Simulation summary

formula  symmetry  case  functional  result
Mg3NiTi4N8  R-3m  -  r2SCAN  volumetric mass density 4.69 g/cc; signed distance to the hull of all other phases (positive above) 26 meV atom⁻¹; crystal binding energy relative to isolated atoms 5.57 eV per atom
CsCuHfSe3  Cmcm  elements: metals  r2SCAN  lowest formation energy of an AB + BA antisite defect pair 1.98 eV
BaLa2O4  P1  -  HSEsol  theoretical minimum direct energy gap 4.54 eV; theoretical band gap including spin-orbit coupling 4.52 eV; volumetric mass density 5.70 g/cc; signed distance to the hull of all other phases (positive above) 46 meV atom⁻¹
HfW2O8 (hafnium tungstate)  P213, no. 198  -  PBEsol  shear modulus μ 32 GPa; E 87 GPa